First-principles data

[DFT-r2SCAN] Sc6Au5In (space group #71): volume-normalized absorption cross section of a small nanosphere in water (400–700 nm) = 21 μm²/μm³, volume-normalized absorption cross section of a small nanosphere in water (700–1350 nm) = 11 μm²/μm³
[DFT-r2SCAN] ScGaGe (space group Cmcm): volume-normalized absorption cross section of a small nanosphere in water (400–700 nm) = 14 μm²/μm³, volume-normalized absorption cross section of a small nanosphere in water (700–1350 nm) = 4.8 μm²/μm³
[DFT-r2SCAN] V5Mn4Co (space group #123): volume-normalized absorption cross section of a small nanosphere in water (400–700 nm) = 9.4 μm²/μm³, volume-normalized absorption cross section of a small nanosphere in water (700–1350 nm) = 5.0 μm²/μm³
[DFT-r2SCAN] V6NiGa (space group #200): volume-normalized absorption cross section of a small nanosphere in water (400–700 nm) = 12 μm²/μm³, volume-normalized absorption cross section of a small nanosphere in water (700–1350 nm) = 2.7 μm²/μm³
[DFT-r2SCAN] HfTiMoNi (space group #216): volume-normalized absorption cross section of a small nanosphere in water (400–700 nm) = 11 μm²/μm³, volume-normalized absorption cross section of a small nanosphere in water (700–1350 nm) = 3.5 μm²/μm³
[DFT-r2SCAN] TiCoRhSi (space group #216): volume-normalized absorption cross section of a small nanosphere in water (400–700 nm) = 5.7 μm²/μm³, volume-normalized absorption cross section of a small nanosphere in water (700–1350 nm) = 2.4 μm²/μm³
[DFT-r2SCAN] TaNbFe2 (space group #225): volume-normalized absorption cross section of a small nanosphere in water (400–700 nm) = 11 μm²/μm³, volume-normalized absorption cross section of a small nanosphere in water (700–1350 nm) = 4.4 μm²/μm³
[r²SCAN+rVV10] La3RhNTe (space group #11): volume-normalized absorption cross section of a small nanosphere in water (400–700 nm) = 10 μm²/μm³, volume-normalized absorption cross section of a small nanosphere in water (700–1350 nm) = 4.9 μm²/μm³
[DFT-r2SCAN] Fe3ZnAl4 (space group #123): volume-normalized absorption cross section of a small nanosphere in water (400–700 nm) = 11 μm²/μm³, volume-normalized absorption cross section of a small nanosphere in water (700–1350 nm) = 4.5 μm²/μm³
[DFT-r2SCAN] Au5Si (space group P1): volume-normalized absorption cross section of a small nanosphere in water (400–700 nm) = 17 μm²/μm³, volume-normalized absorption cross section of a small nanosphere in water (700–1350 nm) = 4.0 μm²/μm³
[DFT-r2SCAN] DyPdSn (space group #62): volume-normalized absorption cross section of a small nanosphere in water (400–700 nm) = 18 μm²/μm³, volume-normalized absorption cross section of a small nanosphere in water (700–1350 nm) = 7.4 μm²/μm³
[DFT-r2SCAN] Mo5NiIr4 (space group P4/mmm): volume-normalized absorption cross section of a small nanosphere in water (400–700 nm) = 8.2 μm²/μm³, volume-normalized absorption cross section of a small nanosphere in water (700–1350 nm) = 3.1 μm²/μm³
[DFT-r2SCAN] La2NiAg (space group #11): volume-normalized absorption cross section of a small nanosphere in water (400–700 nm) = 21 μm²/μm³, volume-normalized absorption cross section of a small nanosphere in water (700–1350 nm) = 6.0 μm²/μm³
[DFT-r2SCAN] LaPd4Pt2 (space group #139): volume-normalized absorption cross section of a small nanosphere in water (400–700 nm) = 16 μm²/μm³, volume-normalized absorption cross section of a small nanosphere in water (700–1350 nm) = 5.9 μm²/μm³
[r²SCAN+rVV10] La6Sb2As3Se (space group #12): volume-normalized absorption cross section of a small nanosphere in water (400–700 nm) = 10 μm²/μm³, volume-normalized absorption cross section of a small nanosphere in water (700–1350 nm) = 3.4 μm²/μm³
[DFT-r2SCAN] Sc3Mg3PtAu2 (space group #189): volume-normalized absorption cross section of a small nanosphere in water (400–700 nm) = 25 μm²/μm³, volume-normalized absorption cross section of a small nanosphere in water (700–1350 nm) = 5.6 μm²/μm³
[DFT-r2SCAN] VRhGa (space group #194): volume-normalized absorption cross section of a small nanosphere in water (400–700 nm) = 14 μm²/μm³, volume-normalized absorption cross section of a small nanosphere in water (700–1350 nm) = 4.1 μm²/μm³
[DFT-r2SCAN] ScZr3Pt2 (space group Pmc21): volume-normalized absorption cross section of a small nanosphere in water (400–700 nm) = 14 μm²/μm³, volume-normalized absorption cross section of a small nanosphere in water (700–1350 nm) = 4.8 μm²/μm³
[DFT-r2SCAN] ScTaRu2 (space group Fm-3m): volume-normalized absorption cross section of a small nanosphere in water (400–700 nm) = 8.9 μm²/μm³, volume-normalized absorption cross section of a small nanosphere in water (700–1350 nm) = 3.9 μm²/μm³
[DFT-r2SCAN] Ba3Pt7Sn2 (space group #166): volume-normalized absorption cross section of a small nanosphere in water (400–700 nm) = 20 μm²/μm³, volume-normalized absorption cross section of a small nanosphere in water (700–1350 nm) = 4.5 μm²/μm³
[DFT-r2SCAN] Sr2Mg6Zn3 (space group #189): volume-normalized absorption cross section of a small nanosphere in water (400–700 nm) = 25 μm²/μm³, volume-normalized absorption cross section of a small nanosphere in water (700–1350 nm) = 2.3 μm²/μm³
[DFT-r2SCAN] Zr6IrIn (space group #148): volume-normalized absorption cross section of a small nanosphere in water (400–700 nm) = 15 μm²/μm³, volume-normalized absorption cross section of a small nanosphere in water (700–1350 nm) = 4.2 μm²/μm³
[DFT-r2SCAN] NbPd2Pt5 (space group I4/mmm): volume-normalized absorption cross section of a small nanosphere in water (400–700 nm) = 11 μm²/μm³, volume-normalized absorption cross section of a small nanosphere in water (700–1350 nm) = 2.6 μm²/μm³
[r²SCAN+rVV10] AgBi2GeTe4 (space group #10): volume-normalized absorption cross section of a small nanosphere in water (400–700 nm) = 7.2 μm²/μm³, volume-normalized absorption cross section of a small nanosphere in water (700–1350 nm) = 2.7 μm²/μm³
[DFT-r2SCAN] PdCu2Au (space group I4/mmm): volume-normalized absorption cross section of a small nanosphere in water (400–700 nm) = 21 μm²/μm³, volume-normalized absorption cross section of a small nanosphere in water (700–1350 nm) = 4.8 μm²/μm³
[DFT-r2SCAN] Y2PdPt (space group #123): volume-normalized absorption cross section of a small nanosphere in water (400–700 nm) = 32 μm²/μm³, volume-normalized absorption cross section of a small nanosphere in water (700–1350 nm) = 7.8 μm²/μm³
[DFT-r2SCAN] Mg2SnS (space group #166): volume-normalized absorption cross section of a small nanosphere in water (400–700 nm) = 23 μm²/μm³, volume-normalized absorption cross section of a small nanosphere in water (700–1350 nm) = 5.5 μm²/μm³
[DFT-r2SCAN] Zr3Ti2Zn3 (space group #71): volume-normalized absorption cross section of a small nanosphere in water (400–700 nm) = 13 μm²/μm³, volume-normalized absorption cross section of a small nanosphere in water (700–1350 nm) = 4.5 μm²/μm³
[DFT-r2SCAN] La2Cu4SnGe3 (space group #115): volume-normalized absorption cross section of a small nanosphere in water (400–700 nm) = 15 μm²/μm³, volume-normalized absorption cross section of a small nanosphere in water (700–1350 nm) = 7.3 μm²/μm³
[r²SCAN+rVV10] Y2Bi (space group I4/mmm): volume-normalized absorption cross section of a small nanosphere in water (400–700 nm) = 13 μm²/μm³, volume-normalized absorption cross section of a small nanosphere in water (700–1350 nm) = 8.7 μm²/μm³
[DFT-r2SCAN] Cr2B (space group I4/mcm): volume-normalized absorption cross section of a small nanosphere in water (400–700 nm) = 9.8 μm²/μm³, volume-normalized absorption cross section of a small nanosphere in water (700–1350 nm) = 3.3 μm²/μm³
[DFT-r2SCAN] CaPd5In2 (space group #71): volume-normalized absorption cross section of a small nanosphere in water (400–700 nm) = 20 μm²/μm³, volume-normalized absorption cross section of a small nanosphere in water (700–1350 nm) = 4.9 μm²/μm³